cobalt (Co), (111) film, approx. thickness 8 Å, Fe instead of the outermost Co
functional: RPBE
D(E) averaged from about 0.2 eV below to about 0.2 eV above EF: 1.243 states/eV per atom
spin polarization ratio near the Fermi energy: -55.64 %
largest atomic spin magnetic moment: 2.437 μB

Al3 Ba3 Ge2 Si1 (R32), (10-10) facet, 6.6 Å slab
functional: DFT-PBE
D(E) averaged from about 0.2 eV below to about 0.2 eV above EF: 0.396 states/eV per atom

Pt1 Si2 Ti1 (Pmn2_1), (1 0 0) facet, 5.4 Å slab
functional: DFT-PBE
D(E) averaged from about 0.2 eV below to about 0.2 eV above EF: 0.949 states/eV per atom

Fe3Co2 (R-3m)
functional: DFT (r2SCAN)
D(E) averaged from about 0.2 eV below to about 0.2 eV above EF: 0.458 states/eV per atom
spin polarization ratio near the Fermi energy: -41.31 %
largest atomic spin magnetic moment: 2.884 μB